First-principles data

formula  method  remark  activation enthalpy at 298 K (one step) [kJ/mol]
gas-phase reaction Mo(CH2CHCH2)4 → Mo(CH2CHCH2)2(CH2CHCH) + CH3CHCH2  RPBE//PBE0-D3(BJ)  the same calculation in ωB97M-V missed its lab check on main-group barriers  213.4